Calculations on S/Ni(111) with 4.8 S atoms nm⁻² adsorbed on the originally clean surface (cell area 0.62 nm²) with r²SCAN+rVV10 (remark: from a provisional projection) yield an initial mean ICOHP of intact Ni–Ni backbonds, surface Ni later bonded to 1 added S of -1.09 eV and a final-state average ICOHP of the unbroken back bonds to Ni of surface Ni atoms having 1 added S neighbours of -0.99 eV.

With r²SCAN+rVV10, we obtain for initially unpassivated NiAl(110) with bromine adsorbed to an areal density of 13.0 atoms/nm² (cell area 0.92 nm²) (remark: a rebuilt layer, which a real surface needn't reach; from a provisional projection) a ⟨ICOHP⟩ of intact Al–Ni back bonds, before modification, surface Al sites taking up 1 added Br of -1.42 eV and a mean ICOHP of the intact Al–Ni back bonds after modification, for surface Al bonded to 1 added Br of -1.53 eV.